crystal & case & theory & remark & result \\
\hline
free pair of neutral aluminum and cobalt atoms & lowest state found, referenced to the free atoms & scalar-relativistic CCSD(T) & not checked against measurements & interaction energy (1 Å apart) 53.72 eV; interaction energy (1.2 Å apart) 20.39 eV; interaction energy (1.3 Å apart) 13.06 eV; interaction energy (1.4 Å apart) 8.376 eV; interaction energy (1.5 Å apart) 5.055 eV; interaction energy (1.6 Å apart) 2.409 eV \\
free pair of neutral silicon and platinum atoms & lowest state found, referenced to the free atoms & scalar-relativistic LDA & not checked against measurements; lacks spin-orbit coupling, which matters here & interaction energy (0.9 Å apart) 191.0 eV; interaction energy (1 Å apart) 117.1 eV; interaction energy (1.1 Å apart) 70.94 eV; interaction energy (1.2 Å apart) 41.79 eV; interaction energy (1.3 Å apart) 23.22 eV; interaction energy (1.4 Å apart) 11.41 eV \\
an isolated pair of neutral Ne and Sc atoms & lowest electronic state found, relative to the separate atoms & scalar-relativistic r2SCAN & not checked against measurements & interaction energy (0.4 Å apart) 965.9 eV; interaction energy (0.45 Å apart) 711.1 eV; interaction energy (0.5 Å apart) 518.6 eV; interaction energy (0.6 Å apart) 284.2 eV; interaction energy (0.7 Å apart) 166.7 eV; interaction energy (0.8 Å apart) 104.9 eV \\
free pair of neutral beryllium and copper atoms & lowest state found, referenced to the free atoms & scalar-relativistic ωB97M-V & not checked against measurements & interaction energy (0.8 Å apart) 48.32 eV; interaction energy (0.9 Å apart) 29.39 eV; interaction energy (1 Å apart) 18.38 eV; interaction energy (1.1 Å apart) 11.67 eV; interaction energy (1.2 Å apart) 7.339 eV; interaction energy (1.3 Å apart) 4.420 eV \\
free pair of neutral ruthenium and rhodium atoms & lowest state found, referenced to the free atoms & scalar-relativistic CCSD(T) & not checked against measurements & interaction energy (1.5 Å apart) 11.37 eV; interaction energy (1.6 Å apart) 5.443 eV \\
free pair of neutral calcium and zinc atoms & lowest state found, referenced to the free atoms & scalar-relativistic Hartree-Fock & not checked against measurements & interaction energy (0.2 Å apart) 11117.8 eV; interaction energy (0.25 Å apart) 6787.0 eV; interaction energy (0.3 Å apart) 4367.3 eV; interaction energy (0.35 Å apart) 2963.4 eV; interaction energy (0.4 Å apart) 2107.4 eV; interaction energy (0.45 Å apart) 1547.3 eV \\
an isolated pair of neutral Fe and Hg atoms & lowest electronic state found, relative to the separate atoms & scalar-relativistic r2SCAN & not checked against measurements & interaction energy (1.4 Å apart) 32.84 eV; interaction energy (1.5 Å apart) 21.79 eV; interaction energy (1.6 Å apart) 14.23 eV; interaction energy (1.8 Å apart) 5.755 eV; interaction energy (2 Å apart) 2.030 eV; interaction energy (2.2 Å apart) 0.484 eV \\
an isolated pair of neutral Rh and Pd atoms & lowest electronic state found, relative to the separate atoms & scalar-relativistic CCSD(T) & not checked against measurements & interaction energy (0.4 Å apart) 5650.4 eV; interaction energy (0.6 Å apart) 1694.3 eV; interaction energy (0.7 Å apart) 977.5 eV; interaction energy (0.8 Å apart) 560.9 eV; interaction energy (0.9 Å apart) 330.8 eV; interaction energy (1 Å apart) 201.2 eV \\